First-principles data

At the LDA level, tetragonal Co1 Fe2 Ni4 Pd1 (P4/mmm, No. 123) (fixed Fe2PtPdNi4 cell) shows a density of states within about 0.2 eV of the Fermi energy of 0.862 states/eV per atom, a spin polarisation near the Fermi level of -62.98 %, a highest spin moment of any atom of 2.987 μ_B, a magnetocrystalline anisotropy energy (positive for an easy axis) of 0.015 meV/atom, a magnetocrystalline anisotropy energy density (positive for an easy axis) of 0.203 MJ/m³ and an element-resolved orbital moment for the most magnetic element of 0.072 μ_B.